First-principles data

CH3CH2OH(a) → CH2CH2OH(a) + H(a) on Ru(0001) precovered with 2.9 trimethylenemethane/nm², 1.02 nm² cell, tmm: trimethylenemethane by rev-vdW-DF2 => stretched C-H bond length in the TS geometry (bond breaking) 1.53 Å, abs(ν_imag) at the TS, rigid slab 948 cm⁻¹, transition-state net Bader charge of the adsorbate -0.18 e, ZPE correction to the forward barrier -0.13 eV